Compound & Symmetry & System & Functional & Remark & Result \\
\hline
Rh (fcc) sigma-7 (321)[$\bar{1}$11] symmetric tilt grain boundary with P solute & - & one solute atom per 0.81 nm² & DFT-PBEsol & only its sign in r2SCAN was checked against measurements & Rice-Wang change in the work of separation per solute atom (negative if embrittling) (solute left where the cleavage finds it) -0.90 eV \\
polar orthorhombic (Pca21) ZrO2 with Sr on 6.25% of the cation sites and compensating vacancies on 3.12% of the O sites & - & (111) film at 0% biaxial strain, one quasi-random Zr30Sr2O62 cell & r2SCAN+rVV10 & - & mean Bader charge of Sr 1.60 e; mean Bader charge of Zr 2.68 e; mean Bader charge of O -1.35 e \\
Ta$_2$N & P$\bar{3}$1m, trigonal & Mn dopant on a N site (MnN), the lowest of the inequivalent sites, rich limits set by the pure elements or spontaneous vacancies, ignoring other compounds & PBEsol on r2SCAN geometries & not checked against measurements & solution energy (Ta-rich, Mn from bulk Mn) 3.77 eV; solution energy (N-rich, Mn from bulk Mn) 6.94 eV \\
amorphous In-Ga-Zn-O (In:Ga:Zn = 10:1:1) & - & O atom (bonded to 3 In and 1 Zn at 2.10 to 2.25 Å), defect-free, quenched sample 3 & HSE06 on r2SCAN geometries & such values missed their lab check; a learned potential made the glass & quadrupole coupling C_Q of ¹⁷O 2.87 MHz \\